DFT results

- gas-phase reaction Al(CH3)ClI → AlCl + CH3I: r2SCAN+rVV10//PBE0-D3(BJ) (remark: not checked against measurements) reaction enthalpy at 298 K 280.8 kJ/mol
- gas-phase reaction Mo((CH3)3CN)2Cl2 → Mo(CH3C(CH3)N)((CH3)3CN)Cl2 + CH3: ωB97M-V//PBE0-D3(BJ) (remark: not checked against measurements) reaction enthalpy at 298 K 250.7 kJ/mol
- gas-phase reaction Rh(acac)3 + HF → RhF(acac)2 + Hacac, acac: acetylacetonato: ωB97M(2)//PBE0-D3(BJ) (remark: not checked against measurements) reaction enthalpy at 298 K 171.1 kJ/mol
- gas-phase reaction Si2H6 → SiH3SiH2 + H: ωB97M-V//PBE0-D3(BJ) (remark: not checked against measurements) reaction enthalpy at 298 K 374.2 kJ/mol
- gas-phase ligand-exchange reaction ReF6 + Si2H6 → ReHF5 + SiH3SiH2F: r2SCAN-D4//ωB97X-D3(BJ) (remark: not checked against measurements; strong spin-orbit coupling is left out) reaction enthalpy at 298 K -11.8 kJ/mol
- abstraction reaction MoO2Cl2 + SiH3 → MoO2Cl + SiH3Cl in the gas phase: CCSD(T)//ωB97X-D3(BJ) (remark: the same calculation in ωB97M-V missed its lab check on transition metals' reaction enthalpies) reaction enthalpy at 298 K -44.1 kJ/mol
- gas-phase reaction cyclo[C(CH3)(SiCl3)CHCHCHCH] → cyclo[C(SiCl3)CHCHCHCH] + CH3: optB88-vdW//PBE0-D3(BJ) (remark: not checked against measurements) reaction enthalpy at 298 K 286.6 kJ/mol
- the gas-phase reaction Ir(CH2CHCHCH2)Cp → Ir(CH2CHCHCH)Cp + H: CCSD(T)//PBE0-D3(BJ) (remark: not checked against measurements) reaction enthalpy at 298 K 413.0 kJ/mol